{"compound": "rhombohedral ZnBeTe₂", "space_group": "R3m, No. 160", "method": "r²SCAN+rVV10", "number of electrons in occupied 3d states per Zn atom": 10, "band center ε_3d − E_VBM of occupied Zn states [eV]": -7.05, "number of electrons in occupied 5s states per Te atom": 1.6, "band center ε_5s − E_VBM of occupied Te states [eV]": -11.38, "number of electrons in occupied 5p states per Te atom": 4.6, "band center ε_5p − E_VBM of occupied Te states [eV]": -2.79}
{"compound": "tetragonal Ba₂Zn₄InSi₃", "space_group": "P4̄m2, No. 115", "method": "r²SCAN", "incompressibility [GPa]": 62}